Computed values

With r2SCAN+U, we obtain for VOF2 (space group Cc) a maximum local moment m$_{max}$ of 0.74 μ_B, a saturation magnetisation μ_0M_s of 0.00 T and a ferromagnetic stabilization energy relative to the lowest competing magnetic order of -5 meV per magnetic atom.
With r2SCAN, we obtain for Hf$_2$Co (space group I4/mcm, #140) a magnetic moment of 0.00 Bohr magnetons per atom.